{"compound": "sudburyite (PdSb)", "space_group": "#194", "system": "(10-10) surface plane, sites: 1", "method": "RPA, on RPBE's structures", "RPA adsorption energy of O [eV]": 1.41, "RPA adsorption energy of OH [eV]": 0.43, "E_ads(O) − E_ads(OH) (RPA) [eV]": 0.98}